| Compound | Space group | Case | Functional | Remark | Volume [Å³ per atom] |
|---|---|---|---|---|---|
| orthorhombic AgMg2Br5 | #63 | - | DFT (PBEsol) | - | 27.0 |
| trigonal In6P2AsSb3 | #156 | - | PBEsol+D3(BJ) | - | 29.9 |
| cubic Cu3Mn | #221 | - | r2SCAN meta-GGA | not the ground state | 12.5 |
| Y2TaNbO8 | Pnc2 | at 12 GPa | DFT (PBEsol) | - | 11.9 |
| monoclinic CuAg4Co3 | #10 | - | SevenNet-0 (machine-learned potential) | - | 14.8 |
| CSe2 | Cmce | - | rVV10 | - | 27.9 |
| trigonal MnBa3Sb2O6 | #164 | under an applied pressure of 6 GPa | DFT (PBEsol) | - | 15.6 |
| triclinic SnIn5Sb2AsTe | #1 | (001) plane strained biaxially by +2% | PET-OMat-S+D3(BJ) (machine-learned potential) | - | 34.8 |